DFT results

trigonal Sr5NbV3O15 (space group P3m1) / r2SCAN (remark: doubtful: the cell and its end members may not have kept one structure) / Sr5Nb4O15–Sr5V4O15 mixing energy (P-3m1 endmembers as reference): -9.831 meV per atom
trigonal Sr5Nb2V2O15 (space group P3m1) / r2SCANh (remark: doubtful: it includes the strain energy of another functional's geometry) / Sr5Nb4O15–Sr5V4O15 mixing energy (P-3m1 endmembers as reference): 8.029 meV per atom